Calculated properties

MgZrPtAg [F-43m] by r2SCAN → Zr 4d PDOS at E_F (states/eV/Zr atom) 1.48, Pt 5d PDOS at E_F (states/eV/Pt atom) 0.26, Ag 4d PDOS at E_F (states/eV/Ag atom) 0.12
BaAgGe2 [Cmcm] by r2SCAN → Ba 5d PDOS at E_F (states/eV/Ba atom) 0.32, Ag 4d PDOS at E_F (states/eV/Ag atom) 0.036, Ge 4s PDOS at E_F (states/eV/Ge atom) 0.021, Ge 4p PDOS at E_F (states/eV/Ge atom) 0.29
VMn₂Fe₅ [I4/mmm] by r2SCAN → V 3d PDOS at E_F (states/eV/V atom) 0.24, Mn 3d PDOS at E_F (states/eV/Mn atom) 0.53, Fe 3d PDOS at E_F (states/eV/Fe atom) 0.72
Ba₂PdAu [Fm-3m] by r2SCAN → Ba 5d PDOS at E_F (states/eV/Ba atom) 0.66, Pd 4d PDOS at E_F (states/eV/Pd atom) 0.080, Au 5d PDOS at E_F (states/eV/Au atom) 0.032
TiRh6Ir [Fm-3m] by r2SCAN → Ti 3d PDOS at E_F (states/eV/Ti atom) 0.36, Rh 4d PDOS at E_F (states/eV/Rh atom) 0.70, Ir 5d PDOS at E_F (states/eV/Ir atom) 0.80
Y₆C₂AsS₃ [C2/m] by r2SCAN → Y 4d PDOS at E_F (states/eV/Y atom) 0.27, C 2p PDOS at E_F (states/eV/C atom) 0.050, As 4s PDOS at E_F (states/eV/As atom) 0.001, As 4p PDOS at E_F (states/eV/As atom) 0.063, S 3p PDOS at E_F (states/eV/S atom) 0.033
CuSi₂P₃ [Imm2] by r2SCAN → Cu 3d PDOS at E_F (states/eV/Cu atom) 0.038, Si 3p PDOS at E_F (states/eV/Si atom) 0.027, P 3p PDOS at E_F (states/eV/P atom) 0.048
La2B3C2 [Cmmm] by r2SCAN → La 5d PDOS at E_F (states/eV/La atom) 0.64, La 4f PDOS at E_F (states/eV/La atom) 0.082, B 2p PDOS at E_F (states/eV/B atom) 0.18, C 2p PDOS at E_F (states/eV/C atom) 0.16
SrZn2Si2 [P21/m] by r2SCAN → Sr 4d PDOS at E_F (states/eV/Sr atom) 0.11, Zn 3d PDOS at E_F (states/eV/Zn atom) 0.008, Si 3p PDOS at E_F (states/eV/Si atom) 0.21
ZrNb₂Ru₃ [P4/mmm] by r2SCAN → Zr 4d PDOS at E_F (states/eV/Zr atom) 0.51, Nb 4d PDOS at E_F (states/eV/Nb atom) 1.15, Ru 4d PDOS at E_F (states/eV/Ru atom) 0.76
FeCu₆Zn₁₂ [R-3] by r2SCAN → Fe 3d PDOS at E_F (states/eV/Fe atom) 1.18, Cu 3d PDOS at E_F (states/eV/Cu atom) 0.072, Zn 3d PDOS at E_F (states/eV/Zn atom) 0.006
La₂CuAg [Pmc2₁] by r2SCAN → La 5d PDOS at E_F (states/eV/La atom) 0.77, La 4f PDOS at E_F (states/eV/La atom) 0.079, Cu 3d PDOS at E_F (states/eV/Cu atom) 0.053, Ag 4d PDOS at E_F (states/eV/Ag atom) 0.030